Simulation summary

Within DFT (r2SCAN), Ni₅IrGa₆ in C2/m, #12 is found to have a L* (CIELAB colour) of 72, an a* (CIELAB colour) of 2, a CIELAB b* of -1 and a C*ab of 2. Sr₄Pd₅P₅ in Cmcm, #63 was studied in DFT (r2SCAN), where its L* (CIELAB colour) equals 67, its a* (CIELAB colour) equals 3, its CIELAB b* equals 4 and its C*ab equals 5. CoIr₂ in Immm, #71 was studied in DFT (r2SCAN), where its L* (CIELAB colour) equals 87, its a* (CIELAB colour) equals 0.00, its CIELAB b* equals -1 and its C*ab equals 1. Mg₂Sb in P4/nmm, #129 was studied in DFT (r2SCAN), where its L* (CIELAB colour) equals 72, its a* (CIELAB colour) equals 6, its CIELAB b* equals -4 and its C*ab equals 8. Within DFT (r2SCAN), YAu₄Bi in F4̄3m, #216 is found to have a L* (CIELAB colour) of 83, an a* (CIELAB colour) of -2, a CIELAB b* of 6 and a C*ab of 6. SrPdAsO₆ in P312, #149 was studied in DFT (r2SCAN), where its L* (CIELAB colour) equals 48, its a* (CIELAB colour) equals -4, its CIELAB b* equals -10 and its C*ab equals 11. Within DFT (r2SCAN), Sr₂ScAg₃Sn₄ in P4̄m2, #115 is found to have a L* (CIELAB colour) of 75, an a* (CIELAB colour) of 1, a CIELAB b* of 7 and a C*ab of 7. TaPt₃Zn₂ in P4/mmm, #123 was studied in DFT (r2SCAN), where its L* (CIELAB colour) equals 82, its a* (CIELAB colour) equals 1, its CIELAB b* equals 5 and its C*ab equals 5. Within DFT (r2SCAN), Ni₄Au₂Ge₇ in C2/m, #12 is found to have a L* (CIELAB colour) of 82, an a* (CIELAB colour) of -1, a CIELAB b* of 2 and a C*ab of 2. Nb₅Mo₄Ir in P4/mmm, #123 was studied in DFT (r2SCAN), where its L* (CIELAB colour) equals 82, its a* (CIELAB colour) equals 2, its CIELAB b* equals 5 and its C*ab equals 5. Within DFT (r2SCAN), AgCu₂SiSe₄ in I4̄2m, #121 is found to have a L* (CIELAB colour) of 49, an a* (CIELAB colour) of -4, a CIELAB b* of -13 and a C*ab of 13. YbAuCd in Pnma, #62 was studied in DFT (r2SCAN), where its L* (CIELAB colour) equals 82, its a* (CIELAB colour) equals 4, its CIELAB b* equals -1 and its C*ab equals 4.